1. TiIr4Zn2Ge [P4/mmm]: DFT-r2SCAN (remark: metallic, and in good metals electrons carry most of the heat) bulk over shear modulus 4.51, longitudinal sound speed 4.55 km/s, transverse sound speed 1.88 km/s, mean sound speed 2.13 km/s, Debye temperature 264 K, minimum lattice thermal conductivity 0.80 W/(m K)
2. Cu5EuIn [R-3m]: DFT-r2SCAN (remark: metallic, and in good metals electrons carry most of the heat) bulk over shear modulus 2.53, longitudinal sound speed 4.11 km/s, transverse sound speed 2.09 km/s, mean sound speed 2.35 km/s, Debye temperature 278 K, minimum lattice thermal conductivity 0.73 W/(m K)
3. C22H16N2 [P-1]: r²SCAN+rVV10 bulk over shear modulus 2.40, longitudinal sound speed 4.08 km/s, transverse sound speed 2.11 km/s, mean sound speed 2.36 km/s, Debye temperature 328 K, minimum lattice thermal conductivity 1.0 W/(m K)
4. GdS2 (gadolinium disulfide) [P21/c]: DFT-r2SCAN bulk over shear modulus 1.79, longitudinal sound speed 4.94 km/s, transverse sound speed 2.80 km/s, mean sound speed 3.11 km/s, Debye temperature 337 K, minimum lattice thermal conductivity 0.78 W/(m K)